Relaxed structures from a DFT study of the aqueous oxidation of the Ge-Si bond of Ge(SiH3)(OH)2-SiH3 (a cluster model of SiGe) by HOCl; 3 further explicit waters, multistep oxidation

They can include metastable forms and fragments. Learned potentials proposed many of the starting structures.

The products' complex (1 Cl, 1 Ge, 15 H, 6 O and 2 Si atoms, singlet), relaxed in B3LYP-D4 in a continuum of water:
25
pbc="F F F"
O 0.752 -0.381 -1.146
Ge -0.442 -0.808 0.454
O -1.466 0.619 -0.017
Si -0.815 -3.071 -0.215
Si 1.168 0.224 3.009
O 0.945 -0.294 1.463
Cl -1.889 -1.183 2.412
O -0.114 2.991 0.409
O -0.604 -0.489 -3.433
O 2.018 1.907 -0.87
H 0.264 -0.395 -2.02
H -2.26 0.644 0.543
H -0.113 -3.354 -1.489
H -2.277 -3.239 -0.37
H -0.292 -3.924 0.876
H 1.09 -0.893 3.982
H 0.196 1.276 3.391
H 2.537 0.796 3.056
H 2.198 2.359 -1.708
H -0.67 2.189 0.257
H -0.573 3.711 -0.05
H -1.519 -0.201 -3.284
H -0.682 -1.41 -3.729
H 1.298 2.432 -0.435
H 1.25 0.495 -1.084
